Simulation summary

[GGA-PBE] (110)-oriented tetragonal Na₄H₃F surface (P4/mmm), thickness t = 7.2 Å: electron affinity = 0.81 eV